Calculated properties

Compound, Space group, Method, ΔHf [eV per atom]
Na4InO, F-43m, r2SCAN meta-GGA, -0.61
Mo9O23F8, Cm, r²SCAN+U+rVV10, -2.07